Calculated properties

PET-MAD-S 1.6 (machine-learned potential) run on hafnium tantalum silicide HfTaSi (P4/nmm) finished: volume = 17.6 Å^3/atom
PBEsol run on ordered PtI0.75Br2.25 (P1) finished: volume = 28.0 Å^3/atom
MACE-MPA-0 (machine-learned potential) run on Hf5ZrO6 (P-6) finished: volume = 12.8 Å^3/atom
PBEsol run on BaAg2GeSeS3 (Cm) finished: volume = 23.5 Å^3/atom